Simulation summary

Within ωB97M(2) with measured sublimation enthalpies, the reaction Ni(acac)2(g) + CH3OH(g) → Ni(s) + 2 Hacac(g) + HCHO(g) (Hacac: acetylacetone (enol), acac: acetylacetonate) (remark: the same calculation in ωB97M-V missed its lab check) is found to have a reaction enthalpy at 298 K of 1.07 eV.